Computed values

## NbRuRhPt (Pmmm, orthorhombic)
r²SCAN-L results
formation energy: -0.50 eV per atom

## InAlPSb (Pmm2), at 1 GPa
DFT (r2SCAN) results
mean atomic volume: 26.8 Å3/atom

## GaAl$_{2}$P$_{3}$ (P3m1, trigonal), at 2 GPa
MS0 results
calculated band gap: 2.07 eV

## Zn$_{4}$Hg$_{3}$S$_{6}$Se (R3m, rhombohedral), at 1 GPa
hybrid DFT (HSE06) results
calculated band gap: 0.84 eV

## In$_{2}$Ga$_{2}$NAs$_{3}$ (Cm, monoclinic)
PET-OMAD-S (machine-learned potential) results
remark: without LO-TO splitting
highest-frequency Γ mode without LO–TO splitting: 543 cm^-1

## Sc$_{2}$HfO$_{5}$ (C2/c, monoclinic), fixed Lu$_{2}$HfO$_{5}$ cell
DFT (r2SCAN) results
mean nearest-neighbour distance: 2.096 Å
avg. NN distance at the Sc site (6 neighbors): 2.215 Å

## LiSi$_{2}$P$_{3}$ (Imm2, orthorhombic)
SevenNet-l3i5 (machine-learned potential) results
mean atomic volume: 19.1 Å3/atom

## LiHg2BSe4 (I-4), -1.5% biaxial strain in the (001) plane
optB88-vdW results
strain energy: 1.986 meV/atom
direction-averaged in-plane stress σ$_{ip}$ (positive for tension): -0.909 GPa

## C$_{2}$H$_{3}$AgClN (P2$_{1}$/m, monoclinic)
r²SCAN+D3(BJ) results
mean atomic volume: 13.2 Å3/atom

## AgInAt4 (I-4)
PET-MAD-S 1.6 (machine-learned potential) results
mean atomic volume: 42.5 Å3/atom

## Ti$_{3}$W$_{5}$ (Im$\bar{3}$m, cubic)
DFT-PBEsol results
mean atomic volume: 15.5 Å3/atom

## VRuSb (F$\bar{4}$3m, cubic), fixed VFeSb cell
PBE0 results
calculated direct gap E$_{g}$,dir: 2.642 eV

## layered perovskite Sr$_{2}$Nb$_{2}$O$_{7}$ (Cmc2$_{1}$, orthorhombic)
hybrid DFT (HSE06) results
calculated direct gap E$_{g}$,dir: 4.421 eV
observed: band gap 3.9 eV (layered perovskite)

## CaZrPt$_{2}$Sn (I$\bar{4}$m2, tetragonal)
hybrid DFT (HSE06) results
mean atomic volume: 22.0 Å3/atom

## ordered PbS$_{0.5}$Se$_{0.5}$ (P$\bar{4}$m2, tetragonal)
DFT-PBEsol results
remark: doubtful
directionally averaged hole effective mass (harmonic mean): 0.552 m0

## SrMgAl$_{4}$ (P6/mmm, hexagonal)
DFT (r2SCAN) results
density ρ: 2.711 g/cm³
mean nearest-neighbour distance: 2.857 Å
unit cell dimension a: 4.611 Å
c-axis length: 7.313 Å
avg. NN distance at the Al site (10 neighbors): 3.034 Å